Simulation summary

Mo₂FeO₇ (C2/c) was studied in r²SCAN+U, where its minimum of the donor d character at the valence band edge and the acceptor d character at the conduction band edge equals 56 %. W₂CoZnO₈ (P2) was studied in r²SCAN+U, where its minimum of the donor d character at the valence band edge and the acceptor d character at the conduction band edge equals 63 %.